Simulation summary

* chromium vanadium molybdenum nitride (CrV2MoN4) (space group P-3m1): DFT (r2SCAN) mean atomic volume 9 A^3/atom
* SrCu2PbSb2 (space group P-3m1): DFT (r2SCAN) mean atomic volume 25 A^3/atom
* palladium silver copper sulfide (PdAgCuS4) (space group Imma): MACE-MPA-0 (machine-learned potential) mean atomic volume 19 A^3/atom
* Au2Se (space group Pn-3m): TM mean atomic volume 28 A^3/atom
* SSc2Se2 (space group I4_1md), at 2 GPa: DFT (r2SCAN) mean atomic volume 31 A^3/atom
* intermetallic RuAl2 (space group Fddd): HISS mean atomic volume 13 A^3/atom
* strontium gold oxide (SrAuO2) (space group R-3m): DFT-LDA mean atomic volume 19 A^3/atom
* cubic perovskite potassium manganese chloride, at 1 GPa: DFT (PBEsol) mean atomic volume 23 A^3/atom